Simulation summary

formula & space group & method & bulk modulus K [GPa] \\
\hline
InWZr$_{2}$ & P4/mmm, tetragonal & PET-OMat-S (machine-learned potential) & 115 \\
Al$_{3}$In$_{4}$P$_{4}$Sb$_{3}$ & R3m, rhombohedral & PET-MAD-S 1.6 (machine-learned potential) & 58 \\
ordered Mg$_{0.25}$Cd$_{0.75}$Se$_{0.25}$Te$_{0.75}$ & P3m1, trigonal & PBEsol+D3(BJ) & 47 \\
ScIrFeGa & F-43m & MACE-MPA-0 (machine-learned potential) & 145 \\
Ga$_{2}$Ni$_{4}$HfY & P-6m2, hexagonal & DFT-PBEsol & 135 \\
InGeTe$_{3}$ & P-31m, trigonal & rVV10 & 27 \\
GaCuLa & Imm2, orthorhombic & PET-OMat-S (machine-learned potential) & 59 \\
NiCuCa$_{2}$Ge$_{2}$ & P-4m2, tetragonal & DFT-PBEsol & 66 \\
In$_{2}$Pd & I4/mcm, tetragonal & hybrid DFT (HSE06) & 83 \\
ordered SnSe$_{0.2}$Te$_{0.8}$ & R-3m, rhombohedral & SevenNet-0 (machine-learned potential) & 42 \\
AlCu$_{2}$Ca & P6$_{3}$/mmc, hexagonal & PET-OMat-S (machine-learned potential) & 51 \\
Al$_{2}$Cd$_{2}$O$_{5}$ & R3m, rhombohedral & DFT-PBEsol & 154 \\
ZnTl2SnP4 & I-42m & DFT-PBEsol & 63 \\
Ge$_{7}$STe$_{6}$ & R-3m, rhombohedral & DFT-PBEsol & 57 \\
Ti6Ga2O & Fm-3m & DFT (LDA) & 160 \\
MoLaO$_{4}$ & C2/c, monoclinic & DFT-PBEsol & 140 \\
KLiCdS2 & P3m1 & DFT-PBEsol & 36 \\
Ti$_{2}$CuRu & Fm-3m, cubic & DFT (r2SCAN) & 185 \\
Al$_{2}$B$_{2}$NAs$_{3}$ & Cm, monoclinic & MACE-MPA-0 (machine-learned potential) & 52 \\
ordered Mg$_{0.5}$Cd$_{0.25}$Zn$_{0.25}$S & P-42m, tetragonal & PET-OMat-S+D3(BJ) (machine-learned potential) & 63 \\
PbOsBe & I4mm, tetragonal & DFT-PBEsol & 134 \\
Cu$_{2}$AgAu$_{3}$ & P4/mmm, tetragonal & EAM (force field) & 131 \\
LaPtSn2Si & I4mm & hybrid DFT (HSE06) & 95 \\
AgCuZnSiSe4 & I-4 & HSE03+SOC & 60 \\